{"formula": "gas-phase ion-pair formation e⁻ + SiH2(NHMe2) → SiH2⁻ + HNMe2⁺ + e⁻", "xc": "CCSD(T)//ωB97X-D3(BJ)", "remark": "not checked against measurements", "thermodynamic energy threshold E_thr at 0 K [eV]": 8.64}
{"formula": "H atom loss on electron ionization of gaseous CH2(SiH3)2 leaving a rearranged SiH3CH2SiH2⁺ cation and 2 free electrons", "case": "parent molecule: 1,3-disilapropane", "xc": "CCSD(T)//ωB97X-D3(BJ)", "remark": "not checked against measurements", "thermodynamic energy threshold E_thr at 0 K [eV]": 10.56}
{"formula": "gas-phase DI channel e⁻ + MoOCl(NH2) → 2e⁻ + MoO(NH2)⁺ + Cl", "xc": "ωB97M-V//ωB97X-D3(BJ)", "remark": "not checked against measurements; a ground state's spin is unsure", "thermodynamic energy threshold E_thr at 0 K [eV]": 11.99}
{"formula": "gas-phase DI channel e⁻ + MoCl2Br3 → 2e⁻ + MoCl2Br2⁺ + Br", "xc": "r²SCAN-D4//ωB97X-D3(BJ)", "remark": "not checked against measurements", "thermodynamic energy threshold E_thr at 0 K [eV]": 9.84}